Computed values

* ScInSiGeO7 [P1]: MACE-MPA-0 (machine-learned potential) (remark: doubtful: the cell and its end members may not have kept one structure) energy of mixing from ScInSi2O7 and ScInGe2O7 in the C2 structure 4.543 meV/atom